At the transition-state theory on r2SCAN+rVV10 (no better than guessing on published processes) level, the initial uptake of (benzene)(1,3-cyclohexadiene)ruthenium after the inhibitor (dimethylamino)trimethylsilane (100 Pa; a layer with a one-molecule gap in each cell wherever it stays) on clean Ru(0001) vs. amorphous SiO$_2$ with 4.1 OH/nm² (P$_{prec}$ = 10 Pa) (remark: this method missed its lab check on sticking probabilities; first steps on ideal surfaces, not a film's selectivity; one patch of a glass that a learned potential made; the limits are for a further step that takes 1 s or no time; the slab has a lower form; this approach missed its lab check on selectivity; uptake on Ru(0001) may be too high; uptake on SiO2 is rough) shows a lower limit of log_10[R$_{uptake}$(Ru(0001))/R$_{uptake}$(SiO$_2$)] at 150 °C of 14.1, a lower limit of log_10[R$_{uptake}$(Ru(0001))/R$_{uptake}$(SiO$_2$)] at 250 °C of 12.5, an upper bound of log_10(r_Ru(0001)/r_SiO$_2$), r = uptake rate, at 150 °C of 19.7 and an upper bound of log_10(r_Ru(0001)/r_SiO$_2$), r = uptake rate, at 250 °C of 19.6.